DFT results

PbHfGeO$_{5}$ (P$\bar{1}$, no. 2) by r²SCAN -> enthalpy of formation -2.44 eV per atom
Ba2C6F3 (P-3m1) by r²SCAN -> bulk modulus K 119 GPa
ScTa2CN2 (R-3m) by r²SCAN -> shear modulus G 170 GPa, tensile modulus 430 GPa
Li$_{15}$Mg$_{9}$Pd$_{11}$AgSn$_{12}$ (P3m1, no. 156) by r2SCAN+rVV10 -> tensile modulus 103 GPa